Computed values

We ran ωB97M-V//r²SCAN+rVV10 on the reaction Hf(NMe2)4 → HfC8H24N4(H)* (in which the surface's O-H bond parts, with what it took from the surface in brackets; Hf(NMe2)4 = tetrakis(dimethylamido)hafnium) at a full inhibitor layer of 1,2-ethanedithiol (bound by ethanedithiol + OH* → C2H5S2* + H2O; 3.3 per nm²) on amorphous HfO2 with 6.7 OH/nm² (1.19 nm² cell) (remark: not checked against measurements; one patch of a glass that a learned potential made) and found that its energy of the transition state with respect to the separated reactants is -0.37 eV and its activation barrier relative to the adsorbed state is 0.64 eV.
When Si2Cl6 adsorbed on a full inhibitor layer of aniline (bound by aniline → C6H6N* + ½ H2; 5.4 per nm²) on bare Cu(111) slab (1.48 nm² cell) is calculated with rev-vdW-DF2//r²SCAN+rVV10 (remark: not checked against measurements), the energy change on adsorption of the intact molecule (negative if bound) is -0.33 eV.
We ran transition-state theory on r²SCAN+rVV10 on bis(cyclopentadienyl)nickel adsorbed on a full inhibitor layer of (dimethylamino)trimethylsilane (bound by SiMe3(NMe2) + H* → SiC3H9* + C2H7N; 2.8 per nm²) on amorphous SiO2 with 4.1 OH/nm² (1.45 nm² cell) (remark: not checked against measurements; one patch of a glass that a learned potential made; the slab has a lower form; with estimated vibrations) and found that its Arrhenius activation energy Ea,des for desorption of the intact molecule, T = 250 °C is 0.44 eV, its log10 A (s⁻¹), molecular desorption, 250 °C is 16.2, its log10 of the rate constant for non-dissociative desorption in s⁻¹ at 150 °C is 11.0, its log10 of the rate constant for non-dissociative desorption in s⁻¹ at 250 °C is 12.0 and its log10 of the rate constant for non-dissociative desorption in s⁻¹ at 350 °C is 12.7.
When MoCl5 adsorbed on a full inhibitor layer of 1,2-ethanedithiol (bound by ethanedithiol → C2H5S2* + ½ H2; 3.4 per nm²) on bare TiN(100) (1.78 nm² cell) is calculated with rev-vdW-DF2//r²SCAN+rVV10 (remark: not checked against measurements; it binds more strongly between the inhibitors; its electronic state is in doubt; the adsorbed precursor is ionized, so this holds only at about one per cell; the reference layer relaxed to a lower form), the energy change on adsorption of the intact molecule (negative if bound) is -1.49 eV.
When the reaction HfCl4 → HfCl3* + Cl* at a full inhibitor layer of butanethiol (bound by BuSH → C4H9S* + ½ H2; 5.3 per nm²) on W(110) with a (2×1) overlayer of 0.5 ML O in threefold hollow sites (1.70 nm² cell, gas at 10 Pa) is calculated with transition-state theory on rev-vdW-DF2//r²SCAN+rVV10 (remark: not checked against measurements; from a constrained structure, not a true saddle; the final products' energy is unknown; with estimated vibrations), the log10 of the net rate per site in s⁻¹ at 150 °C, ignoring competing reactions is -55.6, the log10 of the net rate per site in s⁻¹ at 250 °C, ignoring competing reactions is -45.0 and the log10 of the net rate per site in s⁻¹ at 350 °C, ignoring competing reactions is -37.8.
When bis(acetylacetonato)dicarbonylruthenium adsorbed on a full inhibitor layer of acetic acid (bound by AcOH → C2H3O2* + ½ H2; 7.6 per nm²) on bare Ru(0001) slab (1.57 nm² cell) is calculated with transition-state theory on optB88-vdW//r²SCAN+rVV10 (remark: not checked against measurements; with estimated vibrations), the log10 of the rate constant for non-dissociative desorption in s⁻¹ at 150 °C is 11.6 and the log10 of the rate constant for non-dissociative desorption in s⁻¹ at 250 °C is 13.0.